DFT results

Compound  Symmetry  System  Theory  Energy relative to the R3 order with 75% unlike pairs [meV/atom]
In2GaAlS6  R3  R3 order with 12% unlike pairs  PBEsol  0.590